{"formula": "amorphous 1:2:1 indium-gallium-zinc oxide", "case": "O atom (bonded to 2 In and 2 Ga; 2.72 Å from the defect) at an O vacancy (charge 0; the missing O was bonded to 1 In and 2 Ga; nearest metals Ga at 1.6 Å, In at 1.9 Å, Ga at 2.4 Å, Zn at 2.8 Å and In at 3.6 Å)", "xc": "LAK on r²SCAN geometries", "remark": "such values missed their lab check; a learned potential made the glass", "quadrupole coupling C_Q of ¹⁷O [MHz]": -1.87}
{"formula": "AlSb", "sg": "F-43m", "case": "in tension along [110], other stresses relaxed", "xc": "r²SCAN", "volume change (at 30% tensile strain) [%]": -0.6}
{"formula": "AlN (wurtzite), Sr content 25% and Sn content 25% of cation sites", "case": "0 GPa, Al24Sr12Sn12N48 quasirandom supercell, single configuration", "xc": "r²SCAN+rVV10", "mean Bader charge of Al [e]": 2.48, "mean Bader charge of Sr [e]": 1.44, "mean Bader charge of Sn [e]": 1.94, "mean Bader charge of N [e]": -2.08}
{"formula": "amorphous phase of InGaZnO4 (3 K/ps quench)", "case": "O atom (bonded to 3 In and 1 Zn; 3.88 Å from the defect) at an O vacancy (charge +2; the missing O was bonded to 1 Ga and 2 Zn; nearest metals Zn at 2.2 Å, Ga at 2.7 Å, Zn at 2.8 Å, Zn at 3.0 Å and Ga at 3.5 Å)", "xc": "r²SCAN", "remark": "such values missed their lab check; a learned potential made the glass; includes a lasting rearrangement of the glass; the sign means little, as η is near 1", "quadrupole coupling C_Q of ¹⁷O [MHz]": 1.65, "field-gradient asymmetry η": 0.98}
{"formula": "rutile MgF2", "sg": "P42/mnm", "case": "interstitial Fe", "xc": "r²SCAN with HSE06 band edges", "remark": "a lower state may be missing; the guest may have taken a host atom's site; a further charge may be stable", "lowest stable charge [e]": -1}
{"formula": "M-phase (P21/c) HfO2 (110) film with 8 layers of metal ions and vacuum on both sides", "case": "3 HCl adsorbed on each surface per 38 Å² cell", "xc": "r²SCAN+rVV10", "remark": "not checked against measurements", "mean cation Bader charge in cation layer 1 (counted from the surface, mean of both faces) [e]": 2.61, "mean cation Bader charge in cation layer 2 (counted from the surface, mean of both faces) [e]": 2.64, "mean cation Bader charge in cation layer 3 (counted from the surface, mean of both faces) [e]": 2.66, "mean cation Bader charge in cation layer 4 (counted from the surface, mean of both faces) [e]": 2.66}
{"formula": "pristine AlN(10-10)", "case": "surface Al atom (bonded to 3 N, and to F of the adsorbate; 0.2 Å below the adsorbate-free surface's top heavy atom; one of 2 alike) beside intact adsorbed hexafluoroacetylacetone (enol), at a coverage of 1.08/nm²", "xc": "r²SCAN+rVV10", "remark": "at best metastable, as a reacted form is lower", "shortest bond length Al-N [Å]": 1.75, "longest bond length Al-N [Å]": 1.86, "bond length Al-F (to the adsorbate) [Å]": 1.97}
{"formula": "bimolecular gas-phase insertion step SiF2 + RhCl3 → Rh(SiClF2)Cl2", "xc": "PW6B95-D3(BJ)//ωB97X-D3(BJ)", "remark": "the same calculation in ωB97M-V missed its lab check on transition metals' reaction enthalpies; a ground state's spin is unsure", "reaction enthalpy at 298 K [kJ/mol]": -309.4}
{"formula": "Ge–Sn bond oxidation in GeF3-SnH3 (GeSn cluster model) by aqueous H2O2", "case": "microsolvated by 3 additional H2O, etchant at 1 M, multistep oxidative route, not the lowest identified", "xc": "ωB97M-V/C-PCM//B3LYP-D4", "remark": "this method missed its lab check; rough, as a constrained structure stands in for a saddle", "Gibbs energy barrier at 25 °C (largest rise from the reactants or any minimum reached first) [kJ/mol]": 93.7}
{"formula": "bare CoSi2(111), ending in a Si-Co-Si trilayer", "case": "surface Co atom (bonded to 7 Si, and to Sn of the adsorbate; 0.5 Å below the adsorbate-free surface's top heavy atom) beside reacted SnCl4 (split into Cl2Sn (on Co and Si) and 2 × Cl (on Co and Si)), coverage 0.91 per nm²", "xc": "r²SCAN ΔSCF on r²SCAN+rVV10 geometries", "remark": "its lab check passed, but had no case like this; its calibration, in a metal, may not carry over; other products may be lower", "core-level Co 2p3/2 binding energy (from the Fermi level, calibrated to one measured line) [eV]": 778.80}
{"formula": "4H-carborundum", "case": "Al incorporated on the Si sublattice adjacent to Al incorporated on the Si sublattice, 4H polytype, charge 0, spin 1, on the quasi-cubic site of Si and the quasi-cubic site of Si, about Cs symmetry, nucleus: Si with 4 C at 1.83 to 1.90 Å, 1.83 Å from the atom with the most spin", "xc": "r²SCAN on HSE06 geometries", "remark": "the ground state is unsure; probably depends on the cell's size; the isotropic part lacks core polarization", "isotropic ²⁹Si hyperfine coupling a [MHz]": 12.5, "axial ²⁹Si hyperfine coupling b (A∥ = a + 2b) [MHz]": -0.13}
{"formula": "titanium mononitride", "sg": "Fm-3m", "case": "ordered alloy formed by replacing 1 out of every 8 Ti atoms with Ir, neutral Ti7IrN8 cell of symmetry Fm-3m, in tension along [100], other stresses relaxed", "xc": "r²SCAN", "strain energy (at 1% tensile strain) [meV/atom]": 1.0, "strain energy (at 1.75% tensile strain) [meV/atom]": 2.8, "strain energy (at 2.5% tensile strain) [meV/atom]": 4.7, "strain energy (at 5% tensile strain) [meV/atom]": 13.0, "strain energy (at 7.5% tensile strain) [meV/atom]": 24.0, "strain energy (at 10% tensile strain) [meV/atom]": 39.0}